Calculated properties

BaCrB2O6 (P-1, triclinic) by r²SCAN+U → elastic stiffness C24 9.4 GPa, elastic stiffness C25 -13.6 GPa, elastic stiffness C26 6.5 GPa, elastic stiffness C34 2.3 GPa, elastic stiffness C35 -0.7 GPa, elastic stiffness C36 0.9 GPa
Y4CBi2 (I4/mmm) by r²SCAN+rVV10 → lightness in the CIE L*a*b* color space 63, CIELAB a* -2, b* -9, C* (CIELAB color) 10